According to the Wannier-Mott model (on r2SCAN's masses and permittivity), K₂PdH₂ (I4/mmm) has an exciton Bohr radius (Wannier-Mott model) of 10.1 angstrom and an exciton binding energy in the hydrogenic Wannier model of 0.147 eV. At the r2SCAN+rVV10 level, CaTe (F-43m) shows a ΔEf of -1.60 eV/atom. When CaTe (B1, Fm-3m) is measured, the formation enthalpy is -263.6 kJ/mol (298.15 K). At the r2SCAN+rVV10 level, Ca₄GeS₅ (P2₁/m) shows a ΔEf of -2.02 eV/atom. At the PBEsol level, MoO₃·H₂O (P2₁) shows a ΔEf of -1.60 eV/atom. When H2MoO4 (phase not stated) is measured, the formation enthalpy is -250 kcal/mol, or -1.549 eV/atom (298 K). According to r2SCAN, NaAgAs₂S₄ (P1) has a decomposition energy (negative if stable) of 33 meV per atom. At the r2SCAN level, disodium peroxide (P6̄2m) shows a me* of 0.74 m_e. According to PBE, LiGa₃ (I4/mmm) has a calculated energy gap of 0.00 eV. At the rev-vdW-DF2 level, ThPoTe₃ (P4/nmm) shows a mean atomic volume of 33.0 Å³/atom.